When GePb₃C₃Sn (R3m) is calculated with DFT-r2SCAN, the DOS near EF (about ±0.2 eV) is 0.342 states/eV per atom.